| crystal | symmetry | system | functional | result |
|---|---|---|---|---|
| cubic Ag1 Ba2 Sb1(1 1 0) | Fm-3m, #225 | film thickness 11.8 Å | DFT (PBE) | EA 2.70 eV |
| rhombohedral Al7 As5 P2 | R3m, #160 | tin replacing aluminum (site 7 of 7), 1 in every 28 substituted | DFT (r2SCAN) | lattice parameter a 3.985 Å; unit-cell parameter c 68.27 Å; ⟨d⟩ from the doped site to its 4 NNs 2.611 Å; atomic volume change ΔΩ/Ω0 0.713 % |